interstitial-type C defect near the boundary of non-crystalline Al₂O₃ on non-crystalline InGaZn₄O₇ (defect bonded to 1 Al and 2 O at q = +2 and to 2 Al and 1 O at q = 0, located in amorphous Al₂O₃ 2.0 Å from interface 2) was studied in TASK (remark: one site in one model; shallow levels aren't counted; includes a wider rearrangement of the stack), where its stable charge state across the a-InGaZn₄O₇ band gap equals 2 e.